First-principles data

Task: estimate the ωB97M-V//ωB97X-D3(BJ) result for the ligand-exchange pathway from MoCl5 + SiH2Cl2 to MoHCl4 + SiHCl3 in the gas phase (remark: not checked against measurements).
Answer: reaction enthalpy ΔHr (298 K) -49.0 kJ/mol, ΔG of reaction at 100 °C and 1 bar -52.1 kJ/mol, ΔG of reaction at 200 °C and 1 bar -52.7 kJ/mol, ΔG of reaction at 300 °C and 1 bar -53.3 kJ/mol and ΔG of reaction at 400 °C and 1 bar -53.8 kJ/mol